ScAlO3(11-20) surface in R3c, 10.1 Å film by DFT-PBEsol → surface energy γ 1.61 J/m^2